Calculated properties

The reaction Si-O + H2S → Si-SH + H-O of one molecule with one Si-O bond in amorphous silicon oxyfluoride (SiOF) whose F atomic fraction is 7% (represented by Si36F8O68) (at one typical 1.62 Å bond of the attacked SiO4 unit, leaving O shared by 2 Si with a bond angle of 142°, molecule adjacent prior to reaction) was studied in r2SCAN+rVV10 (remark: the glass is a bond-switching model), where its Si(attacked)–O(leaving) distance equals 1.62 Å, its distance from the molecule-derived S to the attacked Si site equals 5.68 Å, its distance between the S of the molecule and the transferred H equals 1.34 Å and its r(leaving O···transferred H) equals 6.43 Å.
An In atom occupying a Ga lattice site neighboring a Ga monovacancy in wurtzite GaN (spin magnetic moments of 1 and 0 μB in charge states -2 and -3, respectively) was studied in DD-r2SCAN + one-dimensional multiphonon theory with HSE06 coupling (remark: such values missed their lab check badly, and real capture can be far faster), where its direct multiphonon electron capture cross-section at room temperature, charge state -2 equals 2.5e-20 cm².
Within rev-vdW-DF2//r2SCAN+rVV10, the etch step (*NH)(*O)SiF2 + HF(g) + H2O(g) → (*NH)SiF3 + *OH + H2O(g) (HF breaking the Si-O back bond, with H2O as the proton's relay; once the site has reacted with 1 HF) on amorphous Si2N2O surface with 1.7 NH2/nm², 3.4 OH/nm² and 3.4 NH/nm² (at the Si whose 1.62 Å bond ruptures, initially bound to F at 1.58 and 1.60 Å, O at 1.62 Å and N at 1.68 Å, lateral cell area 1.18 nm²) (remark: r2SCAN+rVV10 missed its lab check on barriers; a higher saddle may lie on the way; a lower path may exist; its edge-sharing tetrahedra may be unusually reactive; one patch of a glass that a learned potential made; one site of one small amorphous model; the saddle covers only a later part of the step; the surface is metastable, as it has a lower form) is found to have an energy barrier from the adsorbed reactants to the transition state of 2.99 eV and a transition state energy E_TS referenced to the free reactants of 1.35 eV.
Within DFT (r2SCAN), an O vacancy holding one H in amorphous In-Ga-Zn oxide (In:Ga:Zn = 10:1:1) (charge 0, with H bonded to Ga at 1.56 Å, and 2.81 Å from the nearest O) (remark: a learned potential made the glass) is found to have a net atomic charge of H from Bader analysis of -0.39 e.
As on O's site in wurtzite BeO (space group P63mc) (charge -1) was studied in PBEsol (partly with r2SCAN force constants) + T-matrix (remark: not checked against measurements; the defect's scattering is probably a little low; a charged defect's resonance can depend on the cell's size; the change in the bonds probably reaches beyond the atoms calculated), where its lowest resonant phonon-scattering frequency, sharp or broad, from the scattering phase shifts equals 5.1 THz.
An O atom (bonded to 3 Ga at 1.86 to 1.92 Å) in amorphous indium-gallium oxide (1:2 In:Ga) (non-defective cell, melt-quench realization 8) was studied in DFT (r2SCAN) (remark: such values missed their lab check; a learned potential made the glass), where its oxygen-17 quadrupolar coupling C_Q equals 5.99 MHz and its quadrupolar asymmetry equals 0.15.
Within DFT (r2SCAN), Be at an Ni site in a-Ni60Nb40 (mean across local environments, one per site) (remark: not checked against measurements; a learned potential made the glass; only 2 sites gave a value) is found to have a substitutional energy with respect to bulk beryllium and bulk nickel of -0.01 eV.
A substitutional Se dopant neighboring an O interstitial in diamond cubic Si (space group Fd-3m) (charge +1, spin 1/2, about Cs symmetry, nucleus: Si with 3 Si at 2.33 to 2.35 Å and 1 Se at 2.59 Å, with the most spin, mean of 2 alike) was studied in hybrid DFT (HSE06) (remark: probably depends on the cell's size; the isotropic part lacks core polarization), where its ²⁹Si a_iso equals -52.7 MHz and its axial component b of the ²⁹Si hyperfine tensor (A∥ = a + 2b) equals -17.8 MHz.
A C atom (in C10H14IrO4; bonded to 3 H and C; C-C 1.52 Å; one of 2 alike) of the adsorbed product of the step O-H* + Ir(acac)3 → O-Ir(acac)2* + Hacac on hydroxylated α-Al2O3(0001) (15.3 bridging OH/nm²) (areal coverage of 0.73 per square nanometer) was studied in r2SCAN+rVV10 (remark: the product may have lower forms), where its d(C–H) equals 1.09 Å and its vertical position with respect to the top non-H surface atom prior to adsorption equals 4.3 Å.
Within rev-vdW-DF2 with HSE06 band edges, Te on As's site in luzonite Ga3AlAs4 (space group P-43m) (an ordered alloy, with the pure elements as reservoirs) (remark: not checked against measurements) is found to have a defect formation energy with E_F halfway between the VBM and CBM of 0.60 eV and a thermodynamically stable charge state at E_F = E_VBM + E_g/2 of 1 e.
Within binary-encounter-Bethe (BEB) theory on G0W0 levels//ωB97X-D3(BJ), gaseous ZrCl(OH)2 (name: chlorodihydroxozirconium) (remark: not checked against measurements) is found to have a total ionisation cross section σ_ion for 50 eV electrons of 11.9 Å², a total ionisation cross section σ_ion for 70 eV electrons of 12.6 Å², a total ionisation cross section σ_ion for 100 eV electrons of 12.3 Å², a total ionisation cross section σ_ion for 200 eV electrons of 9.93 Å², a total ionisation cross section σ_ion for 500 eV electrons of 5.91 Å² and a total ionisation cross section σ_ion for 1000 eV electrons of 3.60 Å².
Sn on Si's site next to a vacancy of Si in α-quartz SiO2 (space group P3221) (net spin 0 μB at charge 0 and 1 μB at charge -1) was studied in DD-r2SCAN (remark: a lower electronic state was found; the same atoms are lower as another defect; one vibration describes it poorly; such values missed their lab check), where its S_HR in charge state 0, from the geometry of charge state -1 equals 50, its effective harmonic phonon energy of the q = 0 potential energy curve in the 0/-1 configuration coordinate diagram equals 89 meV, its S_HR in charge state -1, from the geometry of charge state 0 equals 110 and its effective harmonic phonon energy of the q = -1 potential energy curve in the 0/-1 configuration coordinate diagram equals 31 meV.
the second transition state in the aqueous cleavage of the Si-O bond of Si(OH)3-OSi(OH)2F (a cluster model of SiO2) by OH⁻ (3 further explicit waters, etchant at 1 mol/L, associative path; at this point: Si-O breaks) was studied in B3LYP-D4/C-PCM, where its silicon–oxygen separation along the bond to the leaving group equals 2.204 Å and its abs(ν_imag) equals 144 cm⁻¹.
the reaction Si2H6* → SiH3SiH2* + H* on Si-terminated tetragonal WSi2(112) precovered with 9.6 CO per nm² (1.24 nm² cell) was studied in rev-vdW-DF2 (remark: the layer has a lower arrangement that the search missed; the surface itself rearranges; counts from the reactant's rearranged layer; the search may have missed a lower arrangement of the layer; may include a further rebuilding of the surface; the layer is metastable), where its d(Si–H) at the transition state for the bond being cleaved equals 2.09 Å, its magnitude of the imaginary vibrational wavenumber at the saddle point, slab kept rigid equals 355 cm⁻¹, its q_ads(TS), net Bader charge equals -0.19 e and its ZPE correction to the forward barrier equals -0.05 eV.
Within DFT (r2SCAN), a Zn atom (neighbours O at 1.97, 2.00 and 2.00 Å; H at 1.57 Å; nearest metal Ga at 2.70 Å; 1.57 Å from the defect) at an O vacancy holding one H (charge -1; as H on metal; the missing O was bonded to 1 Ga and 3 Zn; nearest metals Zn at 1.7 Å, Ga at 1.7 Å, Zn at 1.8 Å, Zn at 2.1 Å and Zn at 3.7 Å) in amorphous gallium-zinc oxide (1:1 Ga:Zn) (remark: not checked against measurements; a learned potential made the glass; it may ionize in a larger cell; metals trap two of the electrons; without the cell's charged background, about 0.2 eV higher per unit of positive charge; with the core hole its sign may differ) is found to have an initial-state Zn 1s core-level shift (CLS) from the mean Zn binding energy in the defect-free film of 0.44 eV and an initial-state Zn 1s core-level binding energy shift relative to the same atom in the defect-free structure of 0.14 eV.
A surface Ru atom (bonded to 6 Al and 4 Ru, and to C of the adsorbate; 0.1 Å above the adsorbate-free surface's top heavy atom; one of 4 alike) beside intact adsorbed MgCp2 on bare, unpassivated (110) RuAl (areal coverage of 1.00 per square nanometer) was studied in RPBE ΔSCF on r2SCAN+rVV10 geometries (remark: its lab check passed, but had no case like this; partly dissociated, with a bond stretched by over 18%; at best metastable, as a reacted form is lower), where its ΔBE(Ru 3d5/2) vs. the substrate peak equals -0.04 eV.
A F atom occupying an O lattice site neighboring a Si atom occupying an Y lattice site in cubic Y2O3 (net charge +2, at the Y lattice position having 6 O atoms 2.25 to 2.33 Å away) was studied in DFT (r2SCAN) (remark: such values missed their lab check, which had only other elements), where its initial-state ΔBE(Y 3d) vs. defect-free crystal (single atom at r = 2.6 Å from defect center) equals 0.80 eV, its initial-state Y 3d BE shift vs. pristine bulk (one atom at 2.7 Å from the defect center, lower-valued of 2 distinct environments there) equals 0.86 eV, its Y 3d BE shift vs. defect-free bulk in the initial-state approximation (single atom 2.7 Å from the defect centre, higher-valued of 2 environments at this distance) equals 1.01 eV, its initial-state ΔBE(Y 3d) vs. defect-free crystal (single atom at r = 4.1 Å from defect center) equals 0.83 eV and its initial-state ΔBE(Y 3d) vs. defect-free crystal (single atom at r = 4.4 Å from defect center) equals 0.83 eV.
An O atom (bonded to 2 In and 1 Zn at 1.94 to 2.25 Å) in amorphous indium-zinc oxide (1:5 In:Zn) (non-defective cell, melt-quench realization 6) was studied in DFT (r2SCAN) (remark: such values missed their lab check; a learned potential made the glass), where its oxygen-17 quadrupolar coupling C_Q equals -2.56 MHz and its quadrupolar asymmetry equals 0.89.
a freestanding (011)-oriented Hf0.5Zr0.5O2 thin film 6 cation layers thick, cut from the ferroelectric orthorhombic Pca2_1 phase (polar along c, Hf and Zr ordered in alternate layers, positive face with 3 adsorbed H2O minus 1 H⁺, negative face with 3 adsorbed H2O plus 1 H⁺, all per 37 Å²) was studied in PBEsol on r2SCAN+rVV10 geometries (remark: not checked against measurements; the bare film is only metastable), where its reaction energy per cell of the bare film taking up H2O (negative when exothermic) equals -9.313 eV.
the reaction Ru(acac)3(g) + 15/2 O2(g) → Ru(s) + 6 CO2(g) + 9 CO(g) + 21/2 H2(g) (acac: acetylacetonate) was studied in rev-vdW-DF2 (remark: this method missed its lab check, putting depositions too far uphill), where its electronic contribution to the reaction energy equals -16.78 eV, its free energy change of the reaction at 200 °C, 1 bar of each gas equals -30.32 eV, its free energy change of the reaction at 300 °C, 1 bar of each gas equals -32.64 eV and its free energy change of the reaction at 400 °C, 1 bar of each gas equals -34.96 eV.
Within DFT (r2SCAN), an extra Rh atom in amorphous sp²-bonded BN (in the +2 charge state, mean over the most stable site of each cell) (remark: this method missed its lab check; the glass is a bond-switching model) is found to have a distance between Rh and the closest atom of 2.03 Å.
Within DFT (r2SCAN), a Zn atom (bonded to 4 O; 3.07 Å from the defect) at an O vacancy holding one H (charge +1; as H on metal; the missing O was bonded to 5 Zn; nearest metals Zn at 1.9 Å, Zn at 2.3 Å, Zn at 2.3 Å, Zn at 2.4 Å and Zn at 2.7 Å) in amorphous Ga-Zn oxide (Ga:Zn = 1:5) (remark: not checked against measurements; a learned potential made the glass; without the cell's charged background, about 0.2 eV higher per unit of positive charge; with the core hole its sign may differ) is found to have an initial-state Zn 1s core-level shift (CLS) from the mean Zn binding energy in the defect-free film of 0.10 eV and an initial-state Zn 1s core-level binding energy shift relative to the same atom in the defect-free structure of -0.16 eV.
Within PBE0-D3(BJ)//ωB97X-D3(BJ), the gas-phase dissociative electron attachment e⁻ + Y(vinyl)3 → Y(vinyl)2 + C2H3⁻ (remark: not checked against measurements) is found to have a minimum energy thermochemically required for the reaction at 0 K of 2.84 eV.
Hf(MeCp)2Me(OMe) adsorbed on bare W(110) (coverage 0.67 per nm², intact) was studied in vdW-DF2 (remark: partly dissociated, with a bond stretched by over 18%), where its shortest Hf(adsorbate)-W(surface) bond length equals 3.10 Å.